Computed values

| crystal | space group | functional | result |
|---|---|---|---|
| Cd3ZnTe4 | Cm | DFT-r2SCAN | hole mass (harmonic mean over directions) 0.282 m_e |
| K₂VFCl₄ | P4/mmm | r²SCAN-L | density of states within about 0.4 eV of the Fermi level 0.364 states/eV per atom; spin polarisation near the Fermi level 100 %; largest spin moment on one atom 1.842 μB |